DFT results

CdZnSi (P-6m2) (at 8 GPa) was studied in GGA-PBE, where its cell length a equals 4.138 angstrom, its c equals 10.52 angstrom, its calculated density equals 6.576 g/cc, its mean distance to the closest neighbouring atom equals 2.559 angstrom, its smallest first-neighbour distance of silicon equals 2.389 angstrom and its relative volume variation equals -10.82 %.

Within r²SCAN, spinel Y2CdS4 (Fd-3m) (+0.5% biaxial strain in the (001) plane) is found to have an average volume per atom of 25.5 A^3/atom.